When MnPd3O6 in Cmmm (temperature: 300) is calculated with Boltzmann equation in the hybrid HSE06 (remark: without scattering by spins), the average κ$_{L}$ at 300 K (HSE06, BTE) is 25.36 W m-1 K-1, the lattice thermal conductivity along the least conductive direction at 300 K (BTE, HSE06) is 19.02 W m-1 K-1 and the max-to-min anisotropy ratio of the phonon thermal conductivity at 300 K from HSE06 BTE calculations is 1.67.
When cubic antiperovskite Mg$_{3}$AsN is calculated with r2SCAN+rVV10, the magnetic moment per atom is 0.00 Bohr magnetons per atom.
When Zn$_{11}$NiLa in C2/m is calculated with r2SCAN, the bulk modulus B is 94 GPa.
We ran HSE06 on Sr2CaBN3 in P4/mmm and found that its average volume per atom is 16.6 A^3/atom.